ωB97M-V//ωB97X-D3(BJ) predicts that the gas-phase dissociation BH2Me → BH2 + CH3 (remark: not checked against measurements) has a bond dissociation energy at 0 K of 4.57 eV.

PBE0-D3(BJ)//ωB97X-D3(BJ) predicts that the gas-phase dissociation SnMe3(NHMe) → SnMe2(NHMe) + CH3 (remark: not checked against measurements) has a bond dissociation energy at 0 K of 2.72 eV.

B2GP-PLYP-D3(BJ)//ωB97X-D3(BJ) predicts that the gas-phase dissociation Ge(tBu)Cl3 → GeCl3 + tBu (remark: not checked against measurements) has a bond dissociation energy at 0 K of 3.19 eV.

PBE0-D3(BJ)//ωB97X-D3(BJ) predicts that the gas-phase dissociation BCl(NMe2) → B(NMe2) + Cl (remark: not checked against measurements) has a bond dissociation energy at 0 K of 4.03 eV.